compound, system, functional, remark, "core-level Ir 4f7/2 binding energy (from the Fermi level, calibrated to one measured line) [eV]", core-level Ir 4f7/2 binding-energy shift (relative to the substrate's own line) [eV]
Ir(111) with a quarter monolayer of O adsorbed at fcc hollows in a (2×2) pattern, "surface Ir atom (bonded to 9 Ir, and to S of the adsorbate; 1.0 Å below the adsorbate-free surface's top heavy atom) beside intact adsorbed SF4, coverage 0.98 per nm²", PBEsol ΔSCF on r2SCAN+rVV10 geometries, "its lab check passed, but had no case like this; at best metastable, as a reacted form is lower", 60.54, -0.27